| compound | system | functional | remark | result |
|---|---|---|---|---|
| a-InGaZnO (In:Ga:Zn = 3:1:1) | In atom (neighbours O at 2.14, 2.17, 2.24, 2.26 and 2.28 Å; H at 1.83 Å; nearest metal Ga at 3.01 Å; 1.83 Å from the defect) at an O vacancy holding one H (charge 0; as H on metal; the missing O was bonded to 3 In; nearest metals In at 2.0 Å, In at 2.1 Å, In at 2.1 Å, Ga at 3.5 Å and In at 3.8 Å) | LAK on r2SCAN geometries | not checked against measurements; a learned potential made the glass; it may ionize in a larger cell; the isotropic part lacks core polarization; this form is never the stable one in HSE06 | isotropic ¹¹⁵In hyperfine coupling 146 MHz; principal ¹¹⁵In hyperfine value (smallest in size) 134 MHz; principal ¹¹⁵In hyperfine value (middle in size) 137 MHz; principal ¹¹⁵In hyperfine value (largest in size) 167 MHz |
| amorphous In-Ga-Zn oxide (In:Ga:Zn = 2:1:1) | O atom (neighbours Ga at 1.82 Å (which has 4 O), In at 2.25 Å (6 O), In at 2.31 Å (6 O), In at 2.39 Å (6 O); 2.19 Å from the defect) at an O vacancy (charge +2; the missing O was bonded to 2 In and 1 Ga; nearest metals In at 2.0 Å, In at 2.3 Å, Ga at 2.5 Å, In at 3.1 Å and In at 3.4 Å) | r2SCAN with half a core hole | such values missed their lab check; a learned potential made the glass; includes a lasting rearrangement of the glass | shift of the onset of the O K-edge absorption (relative to the same atom without the defect) -0.17 eV; shift of the centroid of the O K-edge absorption (relative to the same atom without the defect) -0.43 eV |